According to the study of adsorption in HSE06+D4 (starting from r²SCAN's structures), the (100) face of kyawthuite (BiSbO₄) (slab: large) has an energy of adsorption of OH from the D4-corrected HSE06 hybrid functional of 2.39 eV.

According to the study of adsorption in HSE06+D4 (starting from r²SCAN's structures), the (401̄) face of Cu₃Mg₅CoO₉ [P1̄, #2] has an energy of adsorption of OH from the D4-corrected HSE06 hybrid functional of 1.09 eV.

According to the study of adsorption in HSE06+D4 (starting from r²SCAN's structures), the (0001) face of GaAl₃O₆ [R3̄c, #167] (slab: large) has an energy of adsorption of OH from the D4-corrected HSE06 hybrid functional of 1.36 eV.

At the the study of adsorption in HSE06+D4 (starting from r²SCAN's structures) level, the (100) face of orthorhombic Cr₂Mo₃O₁₂ (slab: large) shows an energy of adsorption of OH from the D4-corrected HSE06 hybrid functional of 1.21 eV.

At the the study of adsorption in HSE06+D4 (starting from r²SCAN's structures) level, the (001) face of SrCu₂O₄ [I4₁/a, #88] (slab: large) shows an energy of adsorption of OH from the D4-corrected HSE06 hybrid functional of 1.59 eV.

According to the study of adsorption in HSE06+D4 (starting from r²SCAN's structures), the (100) face of Bi₃SnTa₃WO₁₆ [P1̄, #2] (slab: large) has an energy of adsorption of OH from the D4-corrected HSE06 hybrid functional of 1.43 eV.

According to the study of adsorption in HSE06+D4 (starting from r²SCAN's structures), the (10-1) surface of GaAlO3 [P21/c] (slab: large) has an energy of adsorption of OH from the D4-corrected HSE06 hybrid functional of 1.33 eV.

According to the study of adsorption in HSE06+D4 (starting from r²SCAN's structures), the (310) face of CuV₂O₆ [Pbcn, #60] (slab: large) has an energy of adsorption of OH from the D4-corrected HSE06 hybrid functional of 1.95 eV.

According to the study of adsorption in HSE06+D4 (starting from r²SCAN's structures), the (100) face of ZnNi₃O₄ [I4/mmm, #139] (slab: large) has an energy of adsorption of OH from the D4-corrected HSE06 hybrid functional of 1.84 eV.

At the the study of adsorption in HSE06+D4 (starting from r²SCAN's structures) level, the (012̄) face of Mn₂TiO₅ [P1̄, #2] shows an energy of adsorption of OH from the D4-corrected HSE06 hybrid functional of -0.11 eV.

At the the study of adsorption in HSE06+D4 (starting from r²SCAN's structures) level, the (101̄0) face of wadeite-type K₂TiSi₃O₉ (slab: large) shows an energy of adsorption of OH from the D4-corrected HSE06 hybrid functional of 1.50 eV.

According to the study of adsorption in HSE06+D4 (starting from r²SCAN's structures), the (801̄) face of Cu₄Mg₄NiO₉ [C2/m, #12] (slab: large) has an energy of adsorption of OH from the D4-corrected HSE06 hybrid functional of 1.72 eV.

At the the study of adsorption in HSE06+D4 (starting from r²SCAN's structures) level, the (0001) face of FeAlO₃ [R3̄, #148] (slab: large) shows an energy of adsorption of OH from the D4-corrected HSE06 hybrid functional of 1.22 eV.

According to the study of adsorption in HSE06+D4 (starting from r²SCAN's structures), the (112) surface of scheelite-type AgTcO4 [I41/a] has an energy of adsorption of OH from the D4-corrected HSE06 hybrid functional of 2.16 eV.

According to the study of adsorption in HSE06+D4 (starting from r²SCAN's structures), the (100) face of orthorhombic Y₂Mo₃O₁₂ [Pbcn, #60] has an energy of adsorption of OH from the D4-corrected HSE06 hybrid functional of 2.10 eV.

According to the study of adsorption in HSE06+D4 (starting from r²SCAN's structures), the (0001) face of ilmenite-type NiMnO₃ (slab: large) has an energy of adsorption of OH from the D4-corrected HSE06 hybrid functional of 1.26 eV.